Computed values

1. NbSi2 (space group P6222), isolated [10-10] wire in vacuum, 0.58 nm in diameter,, modeled as a periodic Nb5Si10 cell of 15 atoms: PBEsol on rescaled r2SCAN geometries (remark: partly reconstructed from the ideal cut) density of states at the Fermi level 0.517 states/(eV atom)
2. Pt2Si (space group I4/mmm), free-standing 3.08 nm thick (001) film, 21 atomic layers, both faces Si-terminated: PBEsol + non-self-consistent spin-orbit coupling on rescaled r2SCAN geometries density of states at the Fermi level 0.233 states/(eV atom)
3. Ir (space group Fm-3m), randomly placed Cu atoms on Ir sites, 5.8 per 100 lattice sites: LDA on PBEsol geometries density of states at the Fermi level 0.92 states/(eV atom)
4. Mo (space group Im-3m), random distribution of Ru on the Mo sublattice, 6.0 for every 100 atomic sites of the perfect crystal: DFT (PBEsol) density of states at the Fermi level 0.77 states/(eV atom)
5. TiSi2 (space group Fddd), random distribution of Ni on the Ti sublattice, concentration 9% on the titanium sublattice, 2.9 per 100 sites overall: r2SCAN on PBEsol geometries density of states at the Fermi level 0.33 states/(eV atom)
6. OsAl (space group Pm-3m), free-standing (110) slab, 1.91 nm thick,, 9-layer slab: PBEsol + non-self-consistent spin-orbit coupling on rescaled r2SCAN geometries density of states at the Fermi level 0.703 states/(eV atom)
7. Al2Sc (space group Fd-3m), free-standing 1.53 nm thick (111) film, 13 atomic layers, both faces Al-terminated and cut 1.64 Å above the next Sc layer: r2SCAN meta-GGA density of states at the Fermi level 0.440 states/(eV atom)
8. NbAs (space group I41md), free-standing 2.95 nm thick (001) film, 20 atomic layers, unlike faces with the top one Nb-terminated, with 8.3 O atoms/nm² adsorbed in an ordered layer on the top face: PBEsol + non-self-consistent spin-orbit coupling on rescaled r2SCAN geometries density of states at the Fermi level (per atom of the conductor) 0.187 states/(eV atom)
9. TiAl (space group P4/mmm), isolated [110] wire in vacuum, 1.71 nm in diameter,, indices of the four-atom cell, 40 atoms per repeat, Al20Ti20: RPBE on rescaled r2SCAN geometries density of states at the Fermi level 1.01 states/(eV atom)
10. Cu (space group Fm-3m), randomly placed As atoms on Cu sites, 2.9 per 100 lattice sites: DFT (PBEsol) density of states at the Fermi level 0.29 states/(eV atom)
11. Ru (space group P63/mmc), randomly placed Sn atoms on Ru sites, 3.1 per 100 lattice sites: LDA on PBEsol geometries density of states at the Fermi level 0.80 states/(eV atom)
12. Ru2Al3 (space group I4/mmm), isolated [110] wire in vacuum, 0.77 nm in diameter,, modeled as a periodic Al9Ru6 cell of 15 atoms: r2SCAN meta-GGA density of states at the Fermi level 0.282 states/(eV atom)
13. CoSi2 (space group Fm-3m), random distribution of Ni on the Co sublattice, concentration 17% on the cobalt sublattice, 5.8 per 100 sites overall: DFT (PBEsol) density of states at the Fermi level 0.28 states/(eV atom)
14. Pt2Al3 (space group P-3m1), isolated [2-1-10] wire in vacuum, 0.49 nm in diameter,, modeled as a periodic Al3Pt2 cell of 5 atoms: PBEsol on rescaled r2SCAN geometries (remark: partly reconstructed from the ideal cut) density of states at the Fermi level 0.340 states/(eV atom)
15. MoSi2 (space group I4/mmm), chemical (antisite) disorder, Bragg–Williams order parameter 0.50, with 1 for perfect order and 0 for complete disorder, initialized ferromagnetically: r2SCAN on PBEsol geometries (remark: run without spin, though such a defect may be magnetic; the lattice partly rebuilt itself on relaxing; a cell changed shape, which a film might not allow; this functional tends to overestimate metals' moments; relaxed without spin) density of states at the Fermi level 0.34 states/(eV atom), energy above the perfect crystal 0.456 eV/atom
16. TiN (space group Fm-3m), isolated [111] wire in vacuum, 0.63 nm in diameter,, modeled as a periodic Ti12N12 cell of 24 atoms: PBEsol on rescaled r2SCAN geometries density of states at the Fermi level 0.410 states/(eV atom)